Calculated properties

Q: What does LAK on r²SCAN geometries give for an O atom (bonded to 1 In and 2 Ga; to 1 In, 1 Ga and 2 Zn without the defect; 2.53 Å from the defect) at interstitial H (charge -1; as a hydroxyl; nearest metals Ga at 2.4 Å, In at 2.4 Å, Zn at 2.4 Å, In at 2.7 Å and Ga at 3.4 Å) in amorphous InGaZnO4 (cooled at 3 K/ps) (remark: such values missed their lab check; a learned potential made the glass; metals trap two of the electrons, and in HSE06 such forms are almost never as stable as charge +1; includes a lasting rearrangement of the glass)?
A: The oxygen-17 quadrupolar coupling C_Q is 4.89 MHz.